Relaxed structures from a DFT study of rock-salt MgO with 2 Y for Mg and 1 Mg vacancy in 16 formula units; lowest arrangement found, stress-free

They can include metastable forms, forms that only their symmetry keeps from distorting, and reference structures, such as a clean host or a free molecule. Many lattices were held, and may come from another functional. Learned potentials proposed many of the starting structures, and made any amorphous part.

A crystal, started in the rock salt structure (Mg13Y2O16), loosely relaxed in PBEsol with the lattice free:
{"group": "Cm", "cell": {"a": 8.573, "b": 12.252, "c": 7.435, "beta": 124.73}, "sites": [["Mg", "2a", 0.2587, 0, 0.7588], ["Mg", "2a", 0.4849, 0, 0.2423], ["Mg", "2a", 0.4933, 0.5, 0.2251], ["Mg", "4b", 0.124, 0.3803, 0.9844], ["Mg", "4b", 0.1241, 0.1238, 0.0094], ["Mg", "4b", 0.2548, 0.2524, 0.7654], ["Mg", "4b", 0.3801, 0.1165, 0.5069], ["Mg", "4b", 0.4935, 0.2492, 0.241], ["O", "2a", 0.0241, 0, 0.7649], ["O", "2a", 0.2421, 0.5, 0.2365], ["O", "2a", 0.2475, 0, 0.2501], ["O", "2a", 0.4847, 0, 0.749], ["O", "4b", 0.0035, 0.2544, 0.7603], ["O", "4b", 0.1047, 0.3658, 0.481], ["O", "4b", 0.1307, 0.1258, 0.5015], ["O", "4b", 0.245, 0.2474, 0.2433], ["O", "4b", 0.3733, 0.1246, 0.0005], ["O", "4b", 0.3824, 0.3671, 0.0147], ["Y", "4b", 0.3702, 0.3717, 0.5057]]}

A crystal, started in the rock salt structure (Mg13Y2O16), relaxed in PBEsol with the lattice free:
{"group": "C2", "cell": {"a": 8.572, "b": 12.226, "c": 7.433, "beta": 124.61}, "sites": [["Mg", "2a", 0, 0.0085, 0], ["Mg", "2a", 0, 0.5016, 0], ["Mg", "2a", 0, 0.7392, 0], ["Mg", "4c", 0.1193, 0.8674, 0.7389], ["Mg", "4c", 0.1206, 0.115, 0.7508], ["Mg", "4c", 0.1324, 0.624, 0.7516], ["Mg", "4c", 0.2434, 0.9968, 0.5003], ["Mg", "4c", 0.2438, 0.7379, 0.505], ["O", "2b", 0, 0.2366, 0.5], ["O", "2b", 0, 0.4975, 0.5], ["O", "2b", 0, 0.7431, 0.5], ["O", "2b", 0, 0.9939, 0.5], ["O", "4c", 0.121, 0.8682, 0.2512], ["O", "4c", 0.1258, 0.6188, 0.2502], ["O", "4c", 0.1335, 0.1119, 0.2673], ["O", "4c", 0.1446, 0.3786, 0.2663], ["O", "4c", 0.2276, 0.739, 0.9882], ["O", "4c", 0.2455, 0.9985, 0.9925], ["Y", "4c", 0.1241, 0.3638, 0.7687]]}

A crystal, started in the rock salt structure (Mg13Y2O16), relaxed in r2SCAN+rVV10 with the lattice free:
{"group": "C2", "cell": {"a": 8.543, "b": 12.185, "c": 7.401, "beta": 124.57}, "sites": [["Mg", "2a", 0, 0.0091, 0], ["Mg", "2a", 0, 0.5022, 0], ["Mg", "2a", 0, 0.7389, 0], ["Mg", "4c", 0.1185, 0.8673, 0.7383], ["Mg", "4c", 0.1206, 0.1148, 0.7507], ["Mg", "4c", 0.1324, 0.624, 0.7513], ["Mg", "4c", 0.2428, 0.997, 0.5003], ["Mg", "4c", 0.2431, 0.7377, 0.5049], ["O", "2b", 0, 0.2354, 0.5], ["O", "2b", 0, 0.4985, 0.5], ["O", "2b", 0, 0.7431, 0.5], ["O", "2b", 0, 0.9939, 0.5], ["O", "4c", 0.1204, 0.8682, 0.2515], ["O", "4c", 0.1259, 0.6188, 0.2504], ["O", "4c", 0.1334, 0.112, 0.2673], ["O", "4c", 0.1461, 0.3788, 0.2663], ["O", "4c", 0.2264, 0.7384, 0.9868], ["O", "4c", 0.245, 0.9991, 0.9918], ["Y", "4c", 0.1237, 0.3635, 0.7695]]}

A crystal, started in the rock salt structure (Mg13Y2O16), relaxed in LDA with the lattice free:
{"group": "C2", "cell": {"a": 8.483, "b": 12.09, "c": 7.349, "beta": 124.6}, "sites": [["Mg", "2a", 0, 0.0085, 0], ["Mg", "2a", 0, 0.5016, 0], ["Mg", "2a", 0, 0.739, 0], ["Mg", "4c", 0.119, 0.8673, 0.7389], ["Mg", "4c", 0.1206, 0.1151, 0.7509], ["Mg", "4c", 0.1321, 0.6238, 0.7511], ["Mg", "4c", 0.2431, 0.9969, 0.5003], ["Mg", "4c", 0.2437, 0.738, 0.5053], ["O", "2b", 0, 0.236, 0.5], ["O", "2b", 0, 0.4981, 0.5], ["O", "2b", 0, 0.7431, 0.5], ["O", "2b", 0, 0.994, 0.5], ["O", "4c", 0.1206, 0.8683, 0.2512], ["O", "4c", 0.1259, 0.6188, 0.2504], ["O", "4c", 0.1334, 0.112, 0.2671], ["O", "4c", 0.1454, 0.3786, 0.2662], ["O", "4c", 0.227, 0.7386, 0.9873], ["O", "4c", 0.2452, 0.9988, 0.992], ["Y", "4c", 0.1239, 0.3637, 0.769]]}
